First-principles data

SiO<sub>2</sub>(0001) (α-quartz, 9.7 geminal silanols/nm²), surface O atom (bonded to Si; accepting an H bond from N, accepting an H bond from O; 0.1 Å below the adsorbate-free surface's top heavy atom) beside reacted Sn(NMe2)4 (turned into C8H26N4Sn (with H2 from the slab, on O)), surface concentration Γ = 0.70 nm⁻² by r2SCAN+rVV10 (remark: other products may be lower) => bonded O–Si distance 1.58 Å, H···A contact length of the accepted hydrogen bond (D = O) 1.43 Å, H···A contact length of the accepted hydrogen bond (D = N) 1.57 Å